Calculated properties

PET-OMat-S (machine-learned potential) predicts that SnGeO4 (space group Cmmm) (+1.2% uniaxial strain along [010]) has a lowest optical phonon at the zone centre (negative if imaginary) of 65.52 cm⁻¹.

DFT (LDA) gives 1T-PtSe2 (-2.25% (0001) biaxial strain) a lowest optical phonon at the zone centre (negative if imaginary) of 169.8 cm⁻¹.

DFT-PBEsol gives cubic Mg4HfSiO8 (space group F-43m) a lowest optical phonon at the zone centre (negative if imaginary) of 148.0 cm⁻¹, a mean electronic relative permittivity of 3.399, a long-wavelength refractive index (mean over directions) of 1.844 and a birefringence (extraordinary less ordinary index) of 0.000.

PET-OMAD-S (machine-learned potential) gives LiTaSe3 (space group R-3c) a lowest optical phonon at the zone centre (negative if imaginary) of -183.6 cm⁻¹.

EAM (force field) predicts that tetragonal Fe2CoAu (space group P4/mmm) has a lowest optical phonon at the zone centre (negative if imaginary) of 129.5 cm⁻¹.

DFT-PBEsol predicts that tetragonal BaTiO3 (space group P4mm) (at 4 GPa) has a lowest optical phonon at the zone centre (negative if imaginary) of -93.16 cm⁻¹.

DFT-PBE gives orthorhombic Ni2VSi (space group Pmm2) a lowest optical phonon at the zone centre (negative if imaginary) of 119.2 cm⁻¹.

DFT-PBE predicts that chalcopyrite MgSiN2 has a lowest optical phonon at the zone centre (negative if imaginary) of 290.5 cm⁻¹, a mean electronic relative permittivity of 4.451, a long-wavelength refractive index (mean over directions) of 2.110 and a birefringence (extraordinary less ordinary index) of 0.073.

DFT (LDA) predicts that trigonal ordered Sn0.5Si0.5C (space group P3m1) has a lowest optical phonon at the zone centre (negative if imaginary) of 83.32 cm⁻¹.

PET-MAD-S 1.6 (machine-learned potential) predicts that tetragonal CuIn2SbS2 (space group I-4m2) has a lowest optical phonon at the zone centre (negative if imaginary) of 34.56 cm⁻¹.

Measurements on unstrained TiO2 (rutile, P42/mnm) find an electronic permittivity of 7.3 (square of refractive index), a refractive index of 2.9 (larger of the two principal indices) and a size of the birefringence of 0.287 (visible). r²SCAN+D3(BJ) predicts that rutile TiO2 (-1% (001) biaxial strain) has a lowest optical phonon at the zone centre (negative if imaginary) of 92.39 cm⁻¹, a mean electronic relative permittivity of 7.028, a long-wavelength refractive index (mean over directions) of 2.651 and a birefringence (extraordinary less ordinary index) of 0.194.

MACE-MPA-0 (machine-learned potential) gives rhombohedral MnCo3PbSn3 (space group R3) a lowest optical phonon at the zone centre (negative if imaginary) of 69.07 cm⁻¹.

r²SCAN+D3(BJ) gives tetragonal ordered HgCl0.5I0.5 (space group I4mm) (+3% strain along the [110] axis, no transverse cell relaxation) a lowest optical phonon at the zone centre (negative if imaginary) of 31.11 cm⁻¹.

Stillinger-Weber (force field) predicts that HgZnS2 (space group R3m) (at 4 GPa) has a lowest optical phonon at the zone centre (negative if imaginary) of 85.67 cm⁻¹.

DFT-r2SCAN predicts that orthorhombic B4P2AsSb (space group Pmm2) (+2% strain along the [001] axis, no transverse cell relaxation) has a lowest optical phonon at the zone centre (negative if imaginary) of 140.0 cm⁻¹.

SevenNet-0 (machine-learned potential) predicts that cubic Sr2CrHfO6 (space group Fm-3m) has a lowest optical phonon at the zone centre (negative if imaginary) of -108.6 cm⁻¹.